Simulation summary

aqueous conversion of [Ge(C4H4O6)(H2O)] (distorted trigonal pyramidal, singlet, ligand bound by 1 alcohol O and 1 carboxyl O, protonated at alcohol O and carboxyl O) to [Ge(C4H5O6)(OH)(H2O)] (seesaw, singlet, ligand bound by 1 alcohol OH and 1 carboxyl O, protonated at alcohol O, carboxyl O and coordinated alcohol O), balanced by liquid water; ligand, in any protonation state: L-tartrate by ωB97M-V/SMD//B3LYP-D4 with no outer waters (remark: not checked against measurements) -> change in standard Gibbs free energy at 25 °C 26.7 kJ/mol
NbAl3 (space group I4/mmm), Na migration by the vacancy mechanism, on Al's site, paired with a vacancy of Al by PBEsol on r2SCAN geometries (remark: the same calculation in r2SCAN missed its lab check; an upper bound) -> Ea for diffusion at constant cv 1.30 eV
a-InGaZnO (In:Ga:Zn = 1:3:2), In atom (neighbours O at 2.04, 2.15, 2.18, 2.20, 2.24 and 2.36 Å; nearest metal Ga at 2.92 Å; 3.67 Å from the defect) at an O vacancy (charge +1; the missing O was bonded to 3 Ga; nearest metals Ga at 2.1 Å, Ga at 2.5 Å, Ga at 2.6 Å, Zn at 2.7 Å and Ga at 3.5 Å) by HSE06 on r2SCAN geometries (remark: a learned potential made the glass; this form is never the stable one in HSE06) -> atomic s spin population ρs in the PAW sphere 0.002 electrons, on-site p spin magnetisation within the PAW radius 0.002 electrons, atomic d spin population ρd within the PAW radius 0.001 electrons
hafnium zirconate (space group Pc), Au_Hf, total magnetic moment 0 μB for q = +1 and 1 μB for q = 0 by HSE06 (remark: the host also self-traps holes; such energies were too low in their lab check) -> vertical photoionisation energy for hole release from charge state +1 3.02 eV
periclase (magnesium monoxide), Mn_Mg, charge 0, spin 5/2, about Oh symmetry, nucleus: O with 5 Mg at 2.06 to 2.11 Å and 1 Mn at 2.16 Å, 2.16 Å from the atom with the most spin, mean of 6 alike by DD-PBE0 on HSE06 geometries -> ¹⁷O hyperfine coupling (Axx + Ayy + Azz)/3 -8.13 MHz, ¹⁷O dipolar hyperfine coupling T (A∥ = a_iso + 2T) -1.16 MHz, CQ(¹⁷O) -0.25 MHz, Voronoi atomic spin population ρ 0.059 electrons
elemental ruthenium (space group P6_3/mmc), random substitution of ruthenium by palladium, 12.0 defects per 100 lattice sites by r2SCAN on PBEsol geometries -> approx. Ru share of PDOS(EF) 90 %, approx. Pd share of PDOS(EF) 10 %
low-density non-crystalline InGaZnO4 (mass density 4.75 g/cm³), mean spectrum of 8 random O atoms, no defects, quench #8, broadening = 1 eV, energy calibrated to expt. ZnO peak by r2SCAN with a full core hole (remark: not checked against measurements; a learned potential made the glass) -> O K-edge absorption cross section at the 1st of 2 peaks 0.81 Mb, maximum cross-section σ_max of O K-edge absorption peak 2 of 2 0.87 Mb
Ga2O3 (amorphous), O atom (bonded to 3 Ga; 3.66 Å from the defect) at an O vacancy holding two H (charge +2; as one H on metal and a hydroxyl; the missing O was bonded to 3 Ga; nearest metals Ga at 1.7 Å, Ga at 2.1 Å, Ga at 2.9 Å, Ga at 3.3 Å and Ga at 3.4 Å) by r²SCAN (remark: not checked against measurements; a learned potential made the glass; without the cell's charged background, about 0.2 eV higher per unit of positive charge; with the core hole its sign may differ) -> initial-state O 1s binding energy relative to the average for oxygen in the defect-free film 0.70 eV, ΔEB(O 1s, initial state) with respect to the same site in the defect-free cell 0.15 eV
Sb2Te3, recoiling Te atom, tetradymite structure, bonded to 3 Sb, 140-atom cell at 0 K, at r2SCAN+rVV10's lattice, kicked about 3° off [000-1], 121° from pointing at a bonded neighbour, on a line that passes 2.2 Å from the Sb atom 4.8 Å ahead, one trajectory after a recoil of 10.9 eV by r²SCAN (remark: not checked against measurements) -> E_stored (relaxed defect configuration) 2.65 eV
monoclinic zirconium(IV) oxide (space group P2_1/c), Cl_O-Nb_Zr complex, charge +1, spin 1/2, on the O site with 3 Zr at a mean 2.09 Å, about C1 symmetry, nucleus: Nb with 6 O at 2.03 to 2.20 Å and 1 Cl at 2.37 Å, part of the defect and with the most spin by HSE06 (remark: transition-metal guests' couplings missed their lab check; much of the isotropic part may be the PAW potential's error; the PAW potential put a test molecule's isotropic part far off; the orbital term is left out, and may be large) -> ⁹³Nb HFC principal value (smallest in magnitude) -90.7 MHz, principal component of A(⁹³Nb) with the second-largest absolute value -240 MHz, largest-magnitude ⁹³Nb A-tensor eigenvalue -414 MHz, core-polarisation (CP) term in the isotropic HFCC of niobium-93 -46.6 MHz
amorphous Ga-Zn mixed oxide with a molar Ga-to-Zn ratio of 1:5, Ga atom (with a share of the trapped electrons; neighbours O at 1.83, 1.94 and 1.94 Å; nearest metal Ga at 2.41 Å; 3.44 Å from the defect) at interstitial H (charge -1; as a hydroxyl; nearest metals Ga at 2.3 Å, Zn at 2.6 Å, Zn at 2.7 Å, Ga at 2.7 Å and Ga at 3.4 Å) by r2SCAN ΔSCF (remark: not checked against measurements; a learned potential made the glass; metals trap two of the electrons, and in HSE06 such forms are almost never as stable as charge +1; without the cell's charged background, about 0.2 eV higher per unit of positive charge) -> Ga 2p chemical shift in binding energy, referenced to the average of all Ga sites in the defect-free film -0.46 eV
Si(100)-(2×1):H,NH2 (one of each per dimer, NH2 at the same end of every dimer in a row), band of the symmetric N-H stretch of NH2 bonded to Hf and Si (one mode per cell) at the reacting site after the step N-H* + Hf(NEtMe)4 → N-Hf(NEtMe)3* + HNEtMe, 1.2 nm² surface cell by PBEsol (remark: the product may have lower forms) -> average length of the stretching bonds 1.031 Å
amorphous In-Ga-Zn oxide (In:Ga:Zn = 3:1:1), O atom (bonded to 2 In and 1 Ga; 3.46 Å from the defect) at interstitial H (charge -1; as a hydroxyl; nearest metals Ga at 2.4 Å, Ga at 2.4 Å, In at 3.0 Å, In at 3.0 Å and Zn at 3.3 Å) by HSE06 on r2SCAN geometries (remark: such values missed their lab check; a learned potential made the glass; metals trap two of the electrons, and in HSE06 such forms are almost never as stable as charge +1; includes a lasting rearrangement of the glass) -> ¹⁷O quadrupolar coupling constant C_Q 2.71 MHz
monoanion [Ge(C2H4O2)(OH)3]⁻ in water solution, trigonal bipyramidal, singlet, ligand bound by 2 alcohol O; ligand, in any protonation state: ethylene glycol by ωB97M-V/SMD//B3LYP-D4 with 12 explicit outer waters -> intrinsic atomic orbital charge summed over the explicit outer waters -0.42 e
monoclinic HfO2 (space group P21/c), Lu on Hf's site next to Nb on Hf's site, in its lowest form at each charge by HSE06 (remark: the supercell may bias an open shell's anisotropy; not checked against measurements) -> rate of change of the formation energy with equibiaxial tensile strain in (001), charge +1, Fermi level at the top of the valence band -22 meV/%, linear coefficient of E_f(ε) for uniaxial stress in the [100] direction, ε > 0 in tension, charge state +1, εF at the VBM 1 meV/%
clean Ta(110), N atom (in NH2; bonded to 2 H, and to 3 Ta of the surface) of the adsorbed product of the step NH3 → NH2* + H* (NH3 dissociates at a bond to H), adsorbate coverage of 0.81 per nm² by r2SCAN on r2SCAN+rVV10 geometries (remark: the product may have lower forms) -> Bader effective charge of nitrogen in the ground state -1.49 e, final-state Bader charge of N, including the core-hole charge -1.41 e, increase in the adsorbate's Bader electron population with the core hole (an overestimate of the charge transfer) 0.54
aqueous cleavage of the B-O bond of B(OH)F-OSi(OH)3 (a cluster model of borosilicate glass) by OH⁻ with N(CH3)4⁺, 3 extra explicit H2O, [preassociated etchant] = 1 M, associative mechanism by ωB97M-V/SMD//B3LYP-D4 (remark: this method missed its lab check) -> electronic energy ΔE of the prereaction complex referenced to the free reactants -103.8 kJ/mol, electronic energy change from the isolated reactants to the first TS (boron–oxygen bond formation and hydrogen transfer) -89.0 kJ/mol, electronic energy of the intermediate adduct with respect to the isolated reactants -152.1 kJ/mol, electronic energy change from the isolated reactants to transition state 2 (B-O bond dissociation) -88.1 kJ/mol, relative electronic energy of the product complex (separated reactants set to zero) -109.3 kJ/mol
polar Pca2₁ ZrO2 containing Nd on 6.25% of cation sites together with compensating O-site vacancies on 1.56% of O sites, (001) thin film, in-plane biaxial strain -2%, one Zr30Nd2O63 quasirandom supercell, homogeneous ferroelectric switching along the polar/spacer layer-exchange path by HSE06 on r2SCAN+rVV10 geometries (remark: 4f levels left out) -> calculated Eg (at the transition state) 5.0 eV
alpha-Al2O3 (space group R-3c), Cl on O's site next to La on Al's site, charge 0, spin 1/2, about C1 symmetry, nucleus: O with 3 Al at 1.82 to 1.86 Å and 1 La at 2.17 Å, 2.17 Å from the atom with the most spin by HSE06 (remark: this charge is never the stable one) -> spin-up minus spin-down p occupation in the atom's PAW sphere 0.023 electrons
clean Pd(111), C atom (bonded to O and Mo; one of 3 alike) of intact adsorbed Mo(CO)6, adsorbate coverage of 0.95 per nm² by r2SCAN on r2SCAN+rVV10 geometries (remark: at best metastable, as a reacted form is lower) -> Bader effective charge of carbon in the ground state 0.93 e, final-state Bader charge of C, including the core-hole charge 0.29 e, increase in the adsorbate's Bader electron population with the core hole (an overestimate of the charge transfer) 0.90, spread of initial-state C 1s binding-energy shifts over like sites (maximum minus minimum) 0.11 eV
zircon-type ZrSiO4, Al_Si-P_Si complex, charge +1, spin 1/2, about Cs symmetry, nucleus: P with 4 O at 1.54 Å, part of the defect, 5.24 Å from the atom with the most spin by PBEsol on HSE06 geometries -> Voronoi atomic spin population ρ 0.000 electrons
V_O with 2 Al replacing 2 adjacent Hf near the a-HfO2/a-InGaZnO4 interface, a-HfO2 side of interface 1, d = 5.7 Å by TASK (remark: one site in one model; the glass itself may hold the carrier; the defect moves or rebonds away from this site; includes a wider rearrangement of the stack; the same calculation in HSE06 missed its lab check) -> thermodynamic charge-state transition energy (+2/0) measured from the valence band top of amorphous InGaZnO4 0.50 eV
Se-substituted AlN (P63mc, N-site dopant fraction 6.25%, dopant concentration 3.0×10²¹ cm⁻³), neutral dopants in a periodic supercell, undoped r2SCAN lattice parameters, without SOC by r²SCAN (remark: not checked against measurements; the structure may be peculiar to so small a cell; the conduction band edge is ill-defined) -> change in energy on doping of the lowest minority-spin level arising from the splitting of the conduction band edge -0.525 eV, minority-spin CB edge spectral weight in the lowest split component 50 %, ΔE_CBM (doped − undoped, 2nd-lowest sublevel, minority spin) 0.616 eV, CBM spectral weight in the second lowest of its split levels (minority spin) 37 %
a-InGaZnO (In:Ga:Zn = 10:1:1), O atom (neighbours In at 2.07 Å (which has 5 O), In at 2.19 Å (5 O), In at 2.19 Å (6 O)), no defects, quench #5, broadening = 1 eV, energy calibrated to expt. ZnO peak by r2SCAN with half a core hole (remark: such values missed their lab check; a learned potential made the glass) -> onset energy of the oxygen K-edge NEXAFS spectrum at the 0.25 Mb level 530.99 eV, E_centroid (O K-edge XAS, 528–548 eV) 538.06 eV, X-ray absorption peak energy Ep (O K edge, 1st of 4 peaks) 532.9 eV, energy of the 2nd of 4 maxima in the oxygen K-edge X-ray absorption spectrum 535.6 eV, O K-edge XANES peak position (peak 3 of 4) 538.7 eV, E_peak (O K-edge XAS, peak 4 of 4) 546.0 eV